## cubic NiAl in Pm-3m, no. 221, S trapped at a vacancy of Ni
PBEsol on rescaled r2SCAN geometries results
remark: not checked against measurements
log10 of the vacancy concentration per host atom required to trap 50% of the S at 100 °C: -36.1
log10 of the vacancy concentration per host atom required to trap 50% of the S at 400 °C: -20.1
log10 of the vacancy concentration per host atom required to trap 50% of the S at 800 °C: -12.6